We ran DFT (r2SCAN) on DyNiGa in Pnma, no. 62 and found that its formation energy per atom is -0.68 eV atom⁻¹. When V₁₁Ir in Immm, no. 71 is calculated with DFT (r2SCAN), the absorption cross section per unit volume of a small sphere in water from 400 to 700 nm is 10 μm²/μm³ and the absorption cross section per unit volume of a small sphere in water from 700 to 1350 nm is 4.7 μm²/μm³. When Li₂MnNpS₄ in P2/m, no. 10 is calculated with r²SCAN shifted to the HSE06 gap, the refractive index at 589 nm at 37° to the c axis is 2.70, the refractive index along the b axis at 589 nm is 3.04 and the index of refraction at 18° to the a-axis for a wavelength of 589 nm is 3.48. When NbRhPt₄ in Cmmm, no. 65 is calculated with DFT (r2SCAN), the Nb 4d partial density of states at the Fermi level per eV per Nb atom is 0.52, the Rh 4d partial density of states at the Fermi level per eV per Rh atom is 1.25 and the Pt 5d partial density of states at the Fermi level per eV per Pt atom is 0.69. When CsKPtSe₂ in Imm2, no. 44 is calculated with r²SCAN+rVV10, the average net Bader charge per Cs atom is 0.74 e, the average net Bader charge per K atom is 0.81 e, the average net Bader charge per Pt atom is -0.16 e and the average net Bader charge per Se atom is -0.70 e. We ran r²SCAN+rVV10 on Ta₂WSe₆ in C2/m, no. 12 and found that its elastic tensor component C11 is 57.4 GPa, its elastic tensor component C12 is 16.4 GPa, its elastic tensor component C13 is 47.6 GPa, its elastic tensor component C22 is 137 GPa, its elastic tensor component C23 is 19.5 GPa and its elastic tensor component C33 is 82.9 GPa. We ran DFT (r2SCAN) on antimony-121 Mössbauer spectra of YNi₅Sb₃ in Cmcm, no. 63 and found that its average Mössbauer isomer shift (IS) referenced to InSb is 1.90 mm/s. We ran r²SCAN+rVV10 on Na₂TlAcBr₆ in R3, no. 146 and found that its minimum sodium–bromine bond distance d_min is 2.89 Å, its minimum actinium–bromine bond distance d_min is 3.04 Å and its minimum thallium–bromine bond distance d_min is 3.24 Å. When RbPbInCl6 in P-31c is calculated with r²SCAN+rVV10, the electron effective mass in the ab plane is 2.3 m_0 and the electron effective mass along [001] is 2.5 m_0. When CsYMo₂O₈ in P2/c, no. 13 is calculated with r²SCAN shifted to the HSE06 gap, the direct absorption onset at α = 1 μm⁻¹ is 5.30 eV, the calculated blueshift of the absorption onset from the bandgap is 0.28 eV, the direct absorption onset at α = 10 μm⁻¹ is 5.48 eV, the direct-transition absorption coefficient α(589 nm) is 0.00 per μm and the limiting efficiency of a 0.5-micrometre-thick solar cell based on the direct absorption spectrum is 0.0 %. We ran hybrid DFT (HSE06) on Na₂TlRhO₄ in P2/m, no. 10 and found that its calculated E_g (direct) is 2.23 eV, its calculated band gap including spin-orbit coupling is 2.09 eV and its calculated direct band gap with SOC is 2.23 eV. When AlTeBr in C2/m, no. 12 is calculated with r²SCAN+rVV10, the aluminum 3p occupation number per atom is 1.7, the tellurium 5s occupation number per atom is 1.7, the mean energy of the filled tellurium 5s states measured from the valence band edge is -10.09 eV, the tellurium 5p occupation number per atom is 4.3, the mean energy of the filled tellurium 5p states measured from the valence band edge is -1.74 eV and the bromine 4p occupation number per atom is 5.4.